Calculations on the (11-20) surface of wurtzite InN (P63mc) (3.6 Å film) with PBE+D3 (remark: doubtful: it includes the strain energy of another functional's geometry) yield a surface energy of 1.3 J/m2.
With PBE, we obtain for the (001) surface of HfTiO4 (P2/c) (10.2 Å film) an electron affinity of 3.9 eV.
With LAK, we obtain for Nb4AsP3 (Pmm2) (under -2% of biaxial strain in the (001) plane ({001} on the underlying tetragonal axes)) a density of states within about 0.4 eV of the Fermi level of 0.248 states/eV per atom.
With PBEsol, we obtain for a ScAlN2(11-20) slab (R-3m) (4.5 Å slab) a surface energy of 3.2 J/m2.
Calculations on PbSi5C6 (Cm) with PBEsol yield a lattice constant a of 16.60 Å, a lattice constant b of 3.179 Å and a lattice constant c of 5.523 Å.
With PBE, we obtain for HfZrSiGeO8 (I-4) a hole mass (harmonic mean over directions) of 1.545 m_e and an energy of mixing from HfZrGe2O8 and HfZrSi2O8 in the I-4 structure of 4.957 meV/atom.
With PBE+D3(BJ), we obtain for a free-standing 2D crystal of K2Pb3C3O9F2 (P63/mmc) (2-layer) a cleavage energy of 0.5 J/m2.
Calculations on Bi replacing Se (site 2 of 2) in Cd5HgSe2Te4 (P3m1) (1 of 6 replaced) with LDA (remark: doubtful) yield a net spin moment of the cell of 0.000 μB and a largest spin moment on one atom of 0.000 μB.
With PBEsol+D3, we obtain for cesium tin(IV) iodide double perovskite (remark: doubtful: it includes the strain energy of another functional's geometry) a formation energy of -1.5 eV/atom.
Calculations on the (001) surface of SeS (P4/mmm) (11.0 Å film) with LDA yield a work function of 5.4 eV.
With PBEsol, we obtain for MgGeN2 (P3m1) an elastic constant C44 of 53.76 GPa, a Poisson's ratio (Hill average) of 0.284, a longitudinal speed of sound in a polycrystal of 7.381 km/s, a transverse speed of sound in a polycrystal of 4.056 km/s and an elastic Debye temperature of 587.5 K.
Calculations on a HfTiGeSi3(100) slab (C2) (8.6 Å slab) with LDA yield a work function of 4.3 eV.
Calculations on a neutral O vacancy (5-fold site) in NaMgBO3 (C2/c) (36 atoms per supercell, pure elements as reference) with r2SCAN yield a formation energy of 6.8 eV.
Calculations on Zn substituting for Si in B20 CoSi (P213) (1 in 16) with PBE yield a lattice constant a of 4.454 Å, a mean distance from the doped site to its 13 nearest neighbours of 2.585 Å and a change in volume per atom of 0.874 %.
With PET-MAD-S 1.6 (machine-learned potential), we obtain for Sn substituting for Ga (site 2 of 3) in Ga3AsP2 (P21) (1 in 12) a substitution energy of 1.1 eV.
With r2SCAN, we obtain for the (111) surface of L12 PtAu3 (Pm-3m) (7.0 Å film) (remark: doubtful: it includes the strain energy of another functional's geometry) a surface energy of 1.0 J/m2.